formula & symmetry & system & method & surface energy γ relative to the bulk crystal and gas-phase H2 [J m-2] \\
\hline
zincblende Si0.5Ge0.5 & - & (110) surface, 9.8 Å film with H-terminated surfaces & DFT (PBE) & 0.236 \\
4H-Ge & P6_3/mmc, #194 & (0001) surface, 13.4 Å film with H-terminated surfaces & DFT (PBE) & 0.238 \\